Q: What does PET-OMat-S (machine-learned potential) give for zinc tin arsenide (P-4m2)?
A: The energy relative to the I-42d phase is -2.05 meV/atom.

Q: What does RPA@r²SCAN give for 1T-germanium(IV) sulfide (P-3m1)?
A: The energy relative to the I-42d phase is 125.6 meV/atom.

Q: What does rVV10 give for CuAu-ordered CuAlSe2 (P-4m2)?
A: The energy relative to the I-42d phase is 116.9 meV/atom.

Q: What does PET-OMAD-S (machine-learned potential) give for silver aluminum diselenide (P-4m2)?
A: The energy relative to the I-42d phase is 29.87 meV/atom.

Q: What does r2SCAN give for CuAu-ordered copper indium telluride (P-4m2)?
A: The energy relative to the I-42d phase is 3.66 meV/atom.

Q: What does AM05 give for copper indium sulfide (R3m) (remark: doubtful: it includes the strain energy of another functional's geometry)?
A: The energy relative to the I-42d phase is 65.47 meV/atom.

Task: estimate the r2SCAN result for silver aluminum disulfide (R-3m).
Answer: energy relative to the I-42d phase 57.11 meV/atom